Calculated properties

PET-OMAD-S (machine-learned potential) run on In4AlAs5 [R3m] finished: Voigt–Reuss–Hill shear modulus = 26.04 GPa, modulus of elasticity (Hill average) = 67.46 GPa, C11 = 95.20 GPa, C12 = 36.80 GPa, C13 = 31.75 GPa, C33 = 103.2 GPa
PET-OMAD-S (machine-learned potential) run on B6Nb2Ta [R-3m] finished: Voigt–Reuss–Hill shear modulus = 186.6 GPa, modulus of elasticity (Hill average) = 451.1 GPa, C11 = 527.1 GPa, C12 = 105.3 GPa, C13 = 178.2 GPa, C33 = 360.5 GPa
PET-OMat-S (machine-learned potential) run on As2Ga5N2P [Cm] finished: Voigt–Reuss–Hill shear modulus = 53.67 GPa, modulus of elasticity (Hill average) = 133.7 GPa, νH = 0.245, calculated Vickers hardness (empirical relation) = 8.104 GPa, aggregate compressional wave velocity VP = 5.513 km/s, aggregate shear-wave velocity VS = 3.202 km/s
PET-MAD-S 1.6 (machine-learned potential) run on C8Ge3Sn [P3m1] finished: Voigt–Reuss–Hill shear modulus = 124.0 GPa, modulus of elasticity (Hill average) = 306.6 GPa, C11 = 319.1 GPa, C12 = 130.7 GPa, C13 = 80.62 GPa, C33 = 547.0 GPa
SevenNet-l3i5 (machine-learned potential) run on CuLuO2 [P6_3/mmc] finished: Voigt–Reuss–Hill shear modulus = 32.93 GPa, modulus of elasticity (Hill average) = 90.27 GPa, C11 = 163.9 GPa, C12 = 60.62 GPa, C13 = 86.01 GPa, C33 = 315.8 GPa
PET-OMat-S (machine-learned potential) run on Al3As8Ga4In [R3m] finished: Voigt–Reuss–Hill shear modulus = 36.36 GPa, modulus of elasticity (Hill average) = 90.76 GPa, C11 = 114.5 GPa, C12 = 35.52 GPa, C13 = 29.16 GPa, C33 = 123.8 GPa
PET-OMAD-S (machine-learned potential) run on PdRh2Zr [P4/mmm] finished: Voigt–Reuss–Hill shear modulus = 98.49 GPa, modulus of elasticity (Hill average) = 254.3 GPa, C11 = 296.6 GPa, C12 = 155.2 GPa, C13 = 156.6 GPa, C33 = 294.1 GPa
PBEsol run on AgNaSe [F-43m] finished: Voigt–Reuss–Hill shear modulus = 18.25 GPa, modulus of elasticity (Hill average) = 48.25 GPa, C11 = 67.46 GPa, C12 = 34.03 GPa, C44 = 19.35 GPa, νH = 0.322
PET-MAD-S 1.6 (machine-learned potential) run on BaPdHgIn [R3m] finished: Voigt–Reuss–Hill shear modulus = 14.96 GPa, modulus of elasticity (Hill average) = 40.64 GPa, C11 = 81.99 GPa, C12 = 57.56 GPa, C13 = 29.86 GPa, C33 = 55.04 GPa
PET-OMat-S (machine-learned potential) run on Cu3Hg2Pt [P-3m1] finished: Voigt–Reuss–Hill shear modulus = 17.34 GPa, modulus of elasticity (Hill average) = 49.68 GPa, C11 = 181.3 GPa, C12 = 108.4 GPa, C13 = 88.34 GPa, C33 = 176.6 GPa
PET-OMAD-S (machine-learned potential) run on IrCo3Si4 [R3] finished: Voigt–Reuss–Hill shear modulus = 98.76 GPa, modulus of elasticity (Hill average) = 259.6 GPa, C11 = 358.2 GPa, C12 = 166.0 GPa, C13 = 163.4 GPa, C33 = 400.4 GPa
PET-OMat-S (machine-learned potential) run on CdMg2S5Zn2 [R3m] finished: Voigt–Reuss–Hill shear modulus = 22.06 GPa, modulus of elasticity (Hill average) = 58.78 GPa, C11 = 89.50 GPa, C12 = 45.25 GPa, C13 = 38.13 GPa, C33 = 105.0 GPa